Relaxed structures from a DFT study of atomic Br adsorbed on Si-terminated Mo3Si(110) precovered with 14.8 Si per nm²

They can include metastable forms and reference structures, such as a clean host or a free molecule. Learned potentials proposed many of the starting structures, and made any amorphous part.

A slab (Mo48Si44), relaxed in rev-vdW-DF2 with the first 32 atoms held:
92
Lattice="11.9807 0 0 -3.9936 11.2955 0 0 0 22.5" pbc="T T F"
Si 5.99 0 6
Si 9.984 1.412 6
Si 1.997 2.824 6
Si 5.99 4.236 6
Si -1.997 5.648 6
Si 1.997 7.06 6
Si 5.99 8.472 6
Si -1.997 9.884 6
Mo 0.499 0.706 6.865
Mo 3.494 0.706 6.865
Mo -0.499 3.53 6.865
Mo 8.486 3.53 6.865
Mo 4.493 6.354 6.865
Mo 7.488 6.354 6.865
Mo 0.499 9.178 6.865
Mo 3.494 9.178 6.865
Mo 7.987 0.706 7.729
Mo 5.99 2.118 7.729
Mo 3.994 3.53 7.729
Mo 1.997 4.942 7.729
Mo 0 6.354 7.729
Mo -1.997 7.766 7.729
Mo 7.987 9.178 7.729
Mo 5.99 10.589 7.729
Mo 1.498 2.118 8.594
Mo 10.483 2.118 8.594
Mo 6.489 4.942 8.594
Mo 9.485 4.942 8.594
Mo 2.496 7.766 8.594
Mo 5.491 7.766 8.594
Mo -1.498 10.589 8.594
Mo 1.498 10.589 8.594
Si 0.009 0 9.439
Si 7.984 2.842 9.431
Si 0 4.233 9.44
Si 3.993 5.651 9.44
Si 7.991 7.042 9.431
Si 3.985 9.883 9.439
Si 3.989 1.409 9.469
Si 0.005 8.474 9.469
Mo 9.465 0.657 10.326
Mo 6.502 0.753 10.305
Mo 5.456 3.47 10.33
Mo 2.549 3.574 10.299
Mo 1.444 6.31 10.299
Mo -1.462 6.414 10.33
Mo -2.509 9.131 10.305
Mo 6.51 9.226 10.326
Mo -0.004 2.116 11.135
Mo 9.988 3.506 11.099
Mo 5.987 6.377 11.099
Mo 3.999 7.767 11.135
Mo 2.017 0.717 11.177
Mo 1.978 9.166 11.177
Mo 0.001 10.589 11.178
Mo 7.987 4.941 11.255
Mo 7.626 2.201 12.089
Mo 0.397 4.812 12.13
Mo 3.596 5.072 12.13
Mo 8.348 7.683 12.089
Mo 4.371 10.441 12.111
Mo 7.61 10.739 12.111
Mo 4.445 2.051 12.325
Mo -0.452 7.832 12.325
Si 6.033 0.106 12.739
Si 1.999 2.956 12.666
Si 5.901 4.203 12.712
Si -1.908 5.68 12.712
Si 1.995 6.928 12.666
Si -2.04 9.778 12.739
Si 9.931 1.25 12.794
Si 6.043 8.635 12.794
Si -1.035 3.269 13.623
Si 5.027 6.615 13.623
Si 1.037 0.933 13.697
Si 8.623 3.91 13.749
Si 7.349 5.975 13.748
Si 2.956 8.951 13.697
Si 3.363 0.311 13.825
Si 0.63 9.573 13.825
Si 7.898 0.61 14.268
Si 8.077 9.275 14.268
Si 6.454 2.571 14.401
Si 3.455 3.741 14.427
Si 0.538 6.143 14.426
Si -2.461 7.312 14.401
Si 11.042 0.118 14.765
Si 0.926 3.789 14.821
Si 3.067 6.095 14.821
Si 4.932 9.766 14.765
Si 4.435 1.835 15.353
Si -0.442 8.049 15.353

A slab (Mo48Si44), relaxed in rev-vdW-DF2 with the first 32 atoms held:
92
Lattice="11.9807 0 0 -3.9936 11.2955 0 0 0 22.5" pbc="T T F"
Si 5.99 0 6
Si 9.984 1.412 6
Si 1.997 2.824 6
Si 5.99 4.236 6
Si -1.997 5.648 6
Si 1.997 7.06 6
Si 5.99 8.472 6
Si -1.997 9.884 6
Mo 0.499 0.706 6.865
Mo 3.494 0.706 6.865
Mo -0.499 3.53 6.865
Mo 8.486 3.53 6.865
Mo 4.493 6.354 6.865
Mo 7.488 6.354 6.865
Mo 0.499 9.178 6.865
Mo 3.494 9.178 6.865
Mo 7.987 0.706 7.729
Mo 5.99 2.118 7.729
Mo 3.994 3.53 7.729
Mo 1.997 4.942 7.729
Mo 0 6.354 7.729
Mo -1.997 7.766 7.729
Mo 7.987 9.178 7.729
Mo 5.99 10.589 7.729
Mo 1.498 2.118 8.594
Mo 10.483 2.118 8.594
Mo 6.489 4.942 8.594
Mo 9.485 4.942 8.594
Mo 2.496 7.766 8.594
Mo 5.491 7.766 8.594
Mo -1.498 10.589 8.594
Mo 1.498 10.589 8.594
Si -0.001 0.003 9.44
Si 3.997 1.393 9.431
Si -0.009 4.236 9.439
Si 4.003 5.648 9.439
Si -0.003 8.49 9.432
Si 3.995 9.881 9.44
Si 7.993 2.827 9.47
Si 7.981 7.057 9.47
Mo 9.431 0.662 10.299
Mo 6.525 0.767 10.33
Mo 5.479 3.482 10.305
Mo 2.516 3.578 10.327
Mo 1.477 6.305 10.326
Mo -1.485 6.402 10.305
Mo -2.531 9.116 10.33
Mo 6.544 9.221 10.3
Mo 1.992 0.73 11.097
Mo 0.005 2.12 11.134
Mo 3.988 7.764 11.137
Mo 2.001 9.155 11.098
Mo 9.965 3.519 11.181
Mo 7.987 4.942 11.178
Mo 6.009 6.365 11.178
Mo 0 10.589 11.257
Mo 4.353 2.035 12.088
Mo 0.377 4.79 12.11
Mo 3.616 5.091 12.109
Mo -0.359 7.846 12.09
Mo 4.391 10.459 12.13
Mo 7.591 10.723 12.131
Mo 7.535 2.184 12.326
Mo 8.439 7.704 12.328
Si 6.08 0.032 12.711
Si 9.981 1.28 12.664
Si 5.949 4.131 12.737
Si -1.958 5.752 12.736
Si 5.992 8.605 12.665
Si -2.085 9.854 12.71
Si 2.05 2.986 12.797
Si 1.943 6.897 12.794
Si 1.043 0.964 13.625
Si 2.96 8.916 13.624
Si -1.039 3.299 13.703
Si 5.033 6.583 13.698
Si 0.639 9.552 13.747
Si 3.365 0.325 13.753
Si 8.615 3.923 13.83
Si 7.36 5.961 13.829
Si 4.09 3.632 14.267
Si -0.109 6.249 14.266
Si 8.526 0.494 14.428
Si 5.517 1.658 14.404
Si -1.533 8.226 14.402
Si 7.441 9.396 14.429
Si 11.055 0.461 14.817
Si 0.934 4.127 14.768
Si 3.057 5.766 14.761
Si 4.918 9.438 14.823
Si 7.539 2.396 15.352
Si 8.428 7.493 15.354

A slab (Mo48Si44), relaxed in rev-vdW-DF2 with the first 32 atoms held:
92
Lattice="11.9807 0 0 -3.9936 11.2955 0 0 0 22.5" pbc="T T F"
Si 5.99 0 6
Si 9.984 1.412 6
Si 1.997 2.824 6
Si 5.99 4.236 6
Si -1.997 5.648 6
Si 1.997 7.06 6
Si 5.99 8.472 6
Si -1.997 9.884 6
Mo 0.499 0.706 6.865
Mo 3.494 0.706 6.865
Mo -0.499 3.53 6.865
Mo 8.486 3.53 6.865
Mo 4.493 6.354 6.865
Mo 7.488 6.354 6.865
Mo 0.499 9.178 6.865
Mo 3.494 9.178 6.865
Mo 7.987 0.706 7.729
Mo 5.99 2.118 7.729
Mo 3.994 3.53 7.729
Mo 1.997 4.942 7.729
Mo 0 6.354 7.729
Mo -1.997 7.766 7.729
Mo 7.987 9.178 7.729
Mo 5.99 10.589 7.729
Mo 1.498 2.118 8.594
Mo 10.483 2.118 8.594
Mo 6.489 4.942 8.594
Mo 9.485 4.942 8.594
Mo 2.496 7.766 8.594
Mo 5.491 7.766 8.594
Mo -1.498 10.589 8.594
Mo 1.498 10.589 8.594
Si 0.009 0.008 9.445
Si 7.986 2.833 9.441
Si -0.002 4.232 9.432
Si 4.002 5.656 9.445
Si -0.001 8.48 9.441
Si 3.992 9.879 9.432
Si 3.982 1.417 9.469
Si 7.976 7.065 9.469
Mo 9.429 0.663 10.301
Mo 6.514 0.772 10.307
Mo 5.46 3.477 10.321
Mo 2.536 3.562 10.324
Mo 1.442 6.311 10.301
Mo -1.473 6.419 10.307
Mo -2.527 9.125 10.321
Mo 6.53 9.21 10.324
Mo 9.988 3.52 11.118
Mo 8.013 4.964 11.122
Mo 2 9.167 11.118
Mo 0.026 10.612 11.122
Mo 1.998 0.698 11.223
Mo -0.001 2.12 11.157
Mo 5.991 6.346 11.223
Mo 3.992 7.768 11.157
Mo 0.411 4.759 12.109
Mo 3.567 5.096 12.111
Mo 4.404 10.406 12.109
Mo 7.561 10.744 12.111
Mo 7.591 2.234 12.168
Mo -0.396 7.882 12.168
Mo 4.444 2.061 12.299
Mo 8.438 7.708 12.299
Si 6.105 0.024 12.671
Si 9.865 1.274 12.708
Si 5.987 4.14 12.71
Si -1.882 5.671 12.671
Si 1.878 6.922 12.709
Si -2 9.788 12.71
Si 2.087 2.917 12.76
Si 6.081 8.565 12.76
Si 8.447 4.15 13.634
Si 0.46 9.798 13.633
Si -0.631 2.948 13.698
Si 3.365 8.594 13.698
Si 3.133 0.485 13.816
Si 0.781 1 13.766
Si 7.128 6.134 13.818
Si 4.776 6.646 13.767
Si 1.926 4.901 14.287
Si 5.919 10.549 14.287
Si 6.486 1.598 14.446
Si 4.231 4.131 14.429
Si -1.501 7.245 14.445
Si 8.224 9.779 14.428
Si 8.933 2.153 14.783
Si -0.408 5.011 14.808
Si 0.944 7.801 14.783
Si 3.584 10.659 14.805
Si 4.328 1.952 15.312
Si 8.323 7.599 15.312

A slab (Mo48Si44), relaxed in rev-vdW-DF2 with the first 32 atoms held:
92
Lattice="11.9807 0 0 -3.9936 11.2955 0 0 0 22.5" pbc="T T F"
Si 5.99 0 6
Si 9.984 1.412 6
Si 1.997 2.824 6
Si 5.99 4.236 6
Si -1.997 5.648 6
Si 1.997 7.06 6
Si 5.99 8.472 6
Si -1.997 9.884 6
Mo 0.499 0.706 6.865
Mo 3.494 0.706 6.865
Mo -0.499 3.53 6.865
Mo 8.486 3.53 6.865
Mo 4.493 6.354 6.865
Mo 7.488 6.354 6.865
Mo 0.499 9.178 6.865
Mo 3.494 9.178 6.865
Mo 7.987 0.706 7.729
Mo 5.99 2.118 7.729
Mo 3.994 3.53 7.729
Mo 1.997 4.942 7.729
Mo 0 6.354 7.729
Mo -1.997 7.766 7.729
Mo 7.987 9.178 7.729
Mo 5.99 10.589 7.729
Mo 1.498 2.118 8.594
Mo 10.483 2.118 8.594
Mo 6.489 4.942 8.594
Mo 9.485 4.942 8.594
Mo 2.496 7.766 8.594
Mo 5.491 7.766 8.594
Mo -1.498 10.589 8.594
Mo 1.498 10.589 8.594
Si 7.981 2.812 9.425
Si -0.006 4.216 9.443
Si 4.018 5.666 9.445
Si 7.964 7.053 9.434
Si 3.999 9.884 9.433
Si 0 0.009 9.471
Si 3.99 1.411 9.469
Si -0.007 8.471 9.452
Mo 9.456 0.634 10.303
Mo 6.497 0.77 10.313
Mo 5.436 3.48 10.335
Mo 2.532 3.57 10.298
Mo 1.45 6.302 10.309
Mo -1.453 6.414 10.338
Mo -2.528 9.141 10.304
Mo 6.541 9.231 10.334
Mo 9.97 3.519 11.109
Mo 7.997 4.924 11.062
Mo 3.969 7.783 11.127
Mo 2.002 9.184 11.082
Mo 2.006 0.695 11.174
Mo -0.001 2.088 11.212
Mo 0.015 10.598 11.159
Mo 5.986 6.359 11.282
Mo 7.582 2.25 12.137
Mo 0.343 4.831 12.131
Mo 3.506 5.076 12.116
Mo 8.458 7.618 12.106
Mo 4.389 10.456 12.137
Mo -0.386 7.893 12.231
Mo 4.445 2.078 12.341
Mo 7.545 10.649 12.345
Si 9.872 1.363 12.649
Si 6.076 0.021 12.689
Si 2.055 2.909 12.712
Si 6.014 4.144 12.713
Si -1.986 5.701 12.737
Si 1.939 6.951 12.711
Si 6.001 8.58 12.713
Si -2.072 9.806 12.719
Si 8.464 4.148 13.633
Si -0.532 3.035 13.701
Si 4.774 6.614 13.748
Si 3.461 8.599 13.701
Si 0.325 9.882 13.688
Si 0.784 0.998 13.833
Si 7.133 6.15 13.788
Si 3.103 0.618 13.904
Si 1.858 4.685 14.342
Si -1.947 7.827 14.345
Si 6.455 1.653 14.442
Si 4.291 4.134 14.374
Si -0.213 6.081 14.437
Si 7.714 8.578 14.418
Si 5.678 11.041 14.437
Si 8.857 2.14 14.809
Si 1.235 8.011 14.831
Si 3.386 10.656 14.878
Si 4.345 2.035 15.396
Si 7.78 10.722 15.386

A slab (BrMo48Si44), relaxed in rev-vdW-DF2 with the first 32 atoms held:
93
Lattice="11.9807 0 0 -3.9936 11.2955 0 0 0 25" pbc="T T F"
Si 5.99 0 6
Si 9.984 1.412 6
Si 1.997 2.824 6
Si 5.99 4.236 6
Si -1.997 5.648 6
Si 1.997 7.06 6
Si 5.99 8.472 6
Si -1.997 9.884 6
Mo 0.499 0.706 6.865
Mo 3.494 0.706 6.865
Mo -0.499 3.53 6.865
Mo 8.486 3.53 6.865
Mo 4.493 6.354 6.865
Mo 7.488 6.354 6.865
Mo 0.499 9.178 6.865
Mo 3.494 9.178 6.865
Mo 7.987 0.706 7.729
Mo 5.99 2.118 7.729
Mo 3.994 3.53 7.729
Mo 1.997 4.942 7.729
Mo 0 6.354 7.729
Mo -1.997 7.766 7.729
Mo 7.987 9.178 7.729
Mo 5.99 10.589 7.729
Mo 1.498 2.118 8.594
Mo 10.483 2.118 8.594
Mo 6.489 4.942 8.594
Mo 9.485 4.942 8.594
Mo 2.496 7.766 8.594
Mo 5.491 7.766 8.594
Mo -1.498 10.589 8.594
Mo 1.498 10.589 8.594
Si -0.004 0.009 9.437
Si 0.002 4.236 9.433
Si 4.01 5.648 9.442
Si 0 8.487 9.43
Si 3.992 9.884 9.445
Si 3.998 1.399 9.456
Si 7.987 2.824 9.471
Si 7.976 7.054 9.467
Mo 9.43 0.665 10.305
Mo 6.507 0.755 10.336
Mo 5.465 3.473 10.304
Mo 2.534 3.57 10.33
Mo 1.483 6.298 10.326
Mo -1.479 6.408 10.304
Mo -2.542 9.114 10.317
Mo 6.534 9.224 10.292
Mo 2.003 0.709 11.103
Mo 9.998 3.532 11.138
Mo 3.983 7.766 11.136
Mo 1.997 9.163 11.114
Mo 0.029 2.121 11.151
Mo 8.005 4.943 11.162
Mo 6.006 6.362 11.201
Mo 0.008 10.586 11.235
Mo 0.366 4.813 12.108
Mo 3.626 5.096 12.124
Mo -0.369 7.853 12.081
Mo 4.368 10.46 12.141
Mo 7.573 10.712 12.118
Mo 4.366 2.032 12.204
Mo 7.604 2.187 12.244
Mo 8.432 7.675 12.31
Si 9.998 1.304 12.674
Si 6.005 4.12 12.685
Si -1.957 5.744 12.735
Si 5.994 8.614 12.654
Si -2.111 9.812 12.693
Si 6.072 0.112 12.785
Si 2.065 3.016 12.789
Si 1.954 6.904 12.79
Si 0.892 1.072 13.604
Si 2.892 8.955 13.629
Si 3.156 0.351 13.658
Si -1.105 3.37 13.698
Si 5.019 6.617 13.745
Si 0.577 9.639 13.748
Si 7.342 5.973 13.848
Si 8.524 3.904 13.877
Si 4.324 3.765 14.299
Si -0.032 6.266 14.263
Si 8.536 0.459 14.398
Si -1.457 8.23 14.424
Si 7.494 9.374 14.402
Si 5.318 1.59 14.658
Si 0.933 4.065 14.735
Si 3.058 5.722 14.796
Si 4.917 9.355 14.782
Si 11.029 0.378 14.872
Si 7.459 2.305 15.277
Si 8.476 7.486 15.338
Br 4.196 0.925 16.606

A slab (BrMo48Si44), relaxed in rev-vdW-DF2 with the first 32 atoms held:
93
Lattice="11.9807 0 0 -3.9936 11.2955 0 0 0 25" pbc="T T F"
Si 5.99 0 6
Si 9.984 1.412 6
Si 1.997 2.824 6
Si 5.99 4.236 6
Si -1.997 5.648 6
Si 1.997 7.06 6
Si 5.99 8.472 6
Si -1.997 9.884 6
Mo 0.499 0.706 6.865
Mo 3.494 0.706 6.865
Mo -0.499 3.53 6.865
Mo 8.486 3.53 6.865
Mo 4.493 6.354 6.865
Mo 7.488 6.354 6.865
Mo 0.499 9.178 6.865
Mo 3.494 9.178 6.865
Mo 7.987 0.706 7.729
Mo 5.99 2.118 7.729
Mo 3.994 3.53 7.729
Mo 1.997 4.942 7.729
Mo 0 6.354 7.729
Mo -1.997 7.766 7.729
Mo 7.987 9.178 7.729
Mo 5.99 10.589 7.729
Mo 1.498 2.118 8.594
Mo 10.483 2.118 8.594
Mo 6.489 4.942 8.594
Mo 9.485 4.942 8.594
Mo 2.496 7.766 8.594
Mo 5.491 7.766 8.594
Mo -1.498 10.589 8.594
Mo 1.498 10.589 8.594
Si 0 0.001 9.441
Si 3.998 1.398 9.436
Si -0.01 4.236 9.442
Si 3.996 5.645 9.425
Si -0.007 8.493 9.444
Si 3.995 9.885 9.44
Si 7.987 2.818 9.456
Si 7.984 7.06 9.461
Mo 9.437 0.664 10.31
Mo 6.537 0.768 10.341
Mo 5.472 3.472 10.308
Mo 2.513 3.591 10.327
Mo 1.462 6.308 10.327
Mo -1.476 6.409 10.299
Mo -2.53 9.128 10.335
Mo 6.541 9.219 10.309
Mo 2.006 0.725 11.113
Mo 0.014 2.11 11.132
Mo 7.986 4.923 11.136
Mo 5.987 6.342 11.147
Mo 3.972 7.764 11.118
Mo 1.992 9.162 11.112
Mo 9.968 3.498 11.162
Mo 0.005 10.613 11.245
Mo 4.366 2.048 12.111
Mo 0.36 4.804 12.134
Mo 3.623 5.092 12.105
Mo -0.383 7.869 12.139
Mo 4.42 10.458 12.136
Mo 7.61 10.714 12.138
Mo 8.376 7.623 12.267
Mo 7.537 2.216 12.357
Si 6.098 0.041 12.719
Si 10.011 1.298 12.686
Si 5.976 4.173 12.72
Si -1.977 5.704 12.696
Si 5.971 8.538 12.672
Si -2.078 9.79 12.746
Si 2.041 2.993 12.782
Si 1.955 6.902 12.774
Si 1.028 0.985 13.627
Si 3.027 8.886 13.604
Si 3.332 0.278 13.746
Si -1.143 3.393 13.733
Si 5.196 6.438 13.744
Si 0.712 9.536 13.705
Si 8.489 4.003 13.911
Si 7.538 6.172 14.229
Si -1.894 7.766 14.225
Si 4.069 3.623 14.266
Si -0.03 6.264 14.301
Si 8.559 0.484 14.428
Si 5.471 1.614 14.434
Si 7.51 9.311 14.373
Si 3.091 5.81 14.726
Si 11.079 0.358 14.83
Si 0.924 4.077 14.762
Si 4.96 9.427 14.837
Si 7.51 2.345 15.361
Si 8.419 7.718 15.835
Br 8.618 7.987 18.067

A slab (BrMo48Si44), relaxed in rev-vdW-DF2 with the first 32 atoms held:
93
Lattice="11.9807 0 0 -3.9936 11.2955 0 0 0 25" pbc="T T F"
Si 5.99 0 6
Si 9.984 1.412 6
Si 1.997 2.824 6
Si 5.99 4.236 6
Si -1.997 5.648 6
Si 1.997 7.06 6
Si 5.99 8.472 6
Si -1.997 9.884 6
Mo 0.499 0.706 6.865
Mo 3.494 0.706 6.865
Mo -0.499 3.53 6.865
Mo 8.486 3.53 6.865
Mo 4.493 6.354 6.865
Mo 7.488 6.354 6.865
Mo 0.499 9.178 6.865
Mo 3.494 9.178 6.865
Mo 7.987 0.706 7.729
Mo 5.99 2.118 7.729
Mo 3.994 3.53 7.729
Mo 1.997 4.942 7.729
Mo 0 6.354 7.729
Mo -1.997 7.766 7.729
Mo 7.987 9.178 7.729
Mo 5.99 10.589 7.729
Mo 1.498 2.118 8.594
Mo 10.483 2.118 8.594
Mo 6.489 4.942 8.594
Mo 9.485 4.942 8.594
Mo 2.496 7.766 8.594
Mo 5.491 7.766 8.594
Mo -1.498 10.589 8.594
Mo 1.498 10.589 8.594
Si 3.992 1.392 9.428
Si -0.015 4.236 9.447
Si 3.993 5.654 9.443
Si 0.002 8.487 9.446
Si 3.992 9.87 9.412
Si -3.985 11.293 9.447
Si 7.991 2.832 9.465
Si 7.989 7.06 9.469
Mo 9.458 0.667 10.278
Mo 6.522 0.779 10.313
Mo 5.465 3.489 10.306
Mo 2.503 3.574 10.327
Mo 1.468 6.303 10.338
Mo -1.478 6.401 10.312
Mo -2.521 9.126 10.335
Mo 6.555 9.225 10.301
Mo 1.977 0.734 11.12
Mo -0.015 2.106 11.131
Mo 2 9.182 11.101
Mo 9.961 3.505 11.203
Mo 7.984 4.939 11.165
Mo 6.01 6.357 11.156
Mo 3.982 7.765 11.162
Mo -0.011 10.602 11.254
Mo 4.375 10.496 12.022
Mo 4.365 2.015 12.071
Mo 0.365 4.777 12.132
Mo 3.601 5.067 12.105
Mo -0.338 7.849 12.13
Mo 7.577 10.71 12.196
Mo 7.512 2.233 12.27
Mo 8.452 7.685 12.289
Si 5.985 8.617 12.645
Si 6.099 0.054 12.707
Si 9.906 1.248 12.697
Si 5.916 4.143 12.746
Si -1.972 5.741 12.732
Si -2.071 9.844 12.728
Si 2.026 2.946 12.793
Si 1.953 6.921 12.791
Si 5.014 6.576 13.645
Si 1.175 0.859 13.671
Si 3.291 8.846 13.655
Si 0.892 9.44 13.695
Si 3.52 0.201 13.81
Si -1.057 3.267 13.751
Si 8.606 3.92 13.839
Si 7.351 5.971 13.824
Si 3.959 3.619 14.261
Si -0.163 6.239 14.29
Si -1.702 8.117 14.332
Si 8.262 0.319 14.356
Si 5.476 1.748 14.397
Si 7.157 9.488 14.534
Si 3.03 5.838 14.743
Si 11.061 0.66 14.769
Si 0.921 4.157 14.788
Si 7.557 2.334 15.305
Si 4.845 9.508 15.329
Si 8.269 7.577 15.359
Br 4.688 8.863 17.505

A slab (BrMo48Si44), relaxed in rev-vdW-DF2 with the first 32 atoms held:
93
Lattice="11.9807 0 0 -3.9936 11.2955 0 0 0 25" pbc="T T F"
Si 5.99 0 6
Si 9.984 1.412 6
Si 1.997 2.824 6
Si 5.99 4.236 6
Si -1.997 5.648 6
Si 1.997 7.06 6
Si 5.99 8.472 6
Si -1.997 9.884 6
Mo 0.499 0.706 6.865
Mo 3.494 0.706 6.865
Mo -0.499 3.53 6.865
Mo 8.486 3.53 6.865
Mo 4.493 6.354 6.865
Mo 7.488 6.354 6.865
Mo 0.499 9.178 6.865
Mo 3.494 9.178 6.865
Mo 7.987 0.706 7.729
Mo 5.99 2.118 7.729
Mo 3.994 3.53 7.729
Mo 1.997 4.942 7.729
Mo 0 6.354 7.729
Mo -1.997 7.766 7.729
Mo 7.987 9.178 7.729
Mo 5.99 10.589 7.729
Mo 1.498 2.118 8.594
Mo 10.483 2.118 8.594
Mo 6.489 4.942 8.594
Mo 9.485 4.942 8.594
Mo 2.496 7.766 8.594
Mo 5.491 7.766 8.594
Mo -1.498 10.589 8.594
Mo 1.498 10.589 8.594
Si 0.002 -0.001 9.428
Si 3.98 1.401 9.441
Si -0.004 4.24 9.44
Si 3.999 5.659 9.442
Si 3.996 9.877 9.445
Si 7.98 2.832 9.462
Si 7.987 7.057 9.467
Si -0.007 8.482 9.46
Mo 9.428 0.668 10.308
Mo 6.528 0.767 10.323
Mo 5.466 3.481 10.311
Mo 2.519 3.604 10.297
Mo 1.455 6.311 10.322
Mo -1.467 6.39 10.304
Mo -2.526 9.125 10.328
Mo 6.528 9.226 10.312
Mo 0.01 2.119 11.1
Mo 9.973 3.507 11.127
Mo 2.005 9.163 11.109
Mo 1.986 0.697 11.173
Mo 7.993 4.934 11.187
Mo 6.001 6.351 11.15
Mo 4.008 7.766 11.162
Mo 0.011 10.595 11.206
Mo 4.372 2.002 12.094
Mo 3.633 5.091 12.138
Mo 7.607 10.75 12.098
Mo 0.407 4.801 12.182
Mo 8.372 7.648 12.222
Mo -0.424 7.851 12.198
Mo 4.423 10.477 12.157
Mo 7.514 2.19 12.304
Si 6.087 0.035 12.706
Si 10.012 1.336 12.657
Si 2.094 2.983 12.682
Si 5.929 4.125 12.747
Si -1.936 5.766 12.72
Si 1.966 6.918 12.726
Si 6.079 8.65 12.739
Si -2.045 9.726 12.75
Si -1.211 3.491 13.647
Si 2.935 8.96 13.623
Si 3.299 0.305 13.741
Si 0.988 1.02 13.693
Si 4.974 6.681 13.703
Si 0.635 9.559 13.705
Si 8.454 3.971 13.843
Si 7.269 6.019 13.856
Si 4.004 3.589 14.278
Si 8.111 9.36 14.308
Si 8.684 0.469 14.434
Si 5.475 1.642 14.426
Si 0.671 5.864 14.541
Si 0.876 3.412 14.739
Si -0.984 7.544 14.736
Si 3.136 5.759 14.848
Si 4.944 9.332 14.785
Si 11.15 0.133 14.899
Si 7.548 2.32 15.325
Si 8.668 7.322 15.25
Br -0.241 8.837 16.57

A slab (BrMo48Si44), relaxed in rev-vdW-DF2 with the first 32 atoms held:
93
Lattice="11.9807 0 0 -3.9936 11.2955 0 0 0 25" pbc="T T F"
Si 5.99 0 6
Si 9.984 1.412 6
Si 1.997 2.824 6
Si 5.99 4.236 6
Si -1.997 5.648 6
Si 1.997 7.06 6
Si 5.99 8.472 6
Si -1.997 9.884 6
Mo 0.499 0.706 6.865
Mo 3.494 0.706 6.865
Mo -0.499 3.53 6.865
Mo 8.486 3.53 6.865
Mo 4.493 6.354 6.865
Mo 7.488 6.354 6.865
Mo 0.499 9.178 6.865
Mo 3.494 9.178 6.865
Mo 7.987 0.706 7.729
Mo 5.99 2.118 7.729
Mo 3.994 3.53 7.729
Mo 1.997 4.942 7.729
Mo 0 6.354 7.729
Mo -1.997 7.766 7.729
Mo 7.987 9.178 7.729
Mo 5.99 10.589 7.729
Mo 1.498 2.118 8.594
Mo 10.483 2.118 8.594
Mo 6.489 4.942 8.594
Mo 9.485 4.942 8.594
Mo 2.496 7.766 8.594
Mo 5.491 7.766 8.594
Mo -1.498 10.589 8.594
Mo 1.498 10.589 8.594
Si 3.998 1.392 9.432
Si 7.987 2.815 9.449
Si -0.011 4.238 9.437
Si 3.983 5.65 9.434
Si 7.99 7.056 9.439
Si 3.994 9.877 9.447
Si -3.991 11.294 9.447
Si 0.005 8.487 9.454
Mo 9.447 0.659 10.302
Mo 6.547 0.771 10.348
Mo 5.46 3.47 10.302
Mo 2.497 3.584 10.332
Mo 1.454 6.303 10.33
Mo -1.463 6.4 10.294
Mo -2.527 9.143 10.319
Mo 6.547 9.23 10.309
Mo 2.002 0.728 11.129
Mo 0.009 2.101 11.103
Mo 7.982 4.906 11.131
Mo 5.996 6.333 11.098
Mo 2.003 9.177 11.134
Mo 9.974 3.488 11.179
Mo 3.996 7.768 11.172
Mo 0 10.605 11.233
Mo 4.369 2.031 12.091
Mo 3.597 5.065 12.108
Mo 8.407 7.597 12.129
Mo 4.411 10.503 12.137
Mo 0.335 4.777 12.164
Mo -0.384 7.869 12.157
Mo 7.58 10.715 12.224
Mo 7.518 2.272 12.356
Si 6.088 0.075 12.729
Si 9.963 1.329 12.669
Si 5.914 4.196 12.719
Si -2.001 5.706 12.682
Si 6.041 8.568 12.669
Si -2.103 9.767 12.741
Si 2 2.953 12.799
Si 1.92 6.893 12.754
Si 5.057 6.557 13.647
Si 3.172 8.792 13.607
Si 1.145 0.864 13.66
Si 0.837 9.459 13.692
Si 3.446 0.194 13.774
Si 10.743 3.46 13.821
Si 8.38 4.155 13.896
Si 7.381 6.337 14.167
Si -2.039 7.748 14.187
Si 3.913 3.611 14.263
Si -0.119 6.333 14.316
Si 8.4 0.682 14.41
Si 5.368 1.685 14.458
Si 7.023 9.667 14.579
Si 3.024 5.892 14.71
Si 11.027 0.789 14.809
Si 0.86 4.194 14.8
Si 4.662 9.773 15.113
Si 7.388 2.532 15.358
Si 8.199 7.947 15.71
Br 8.345 8.107 17.954
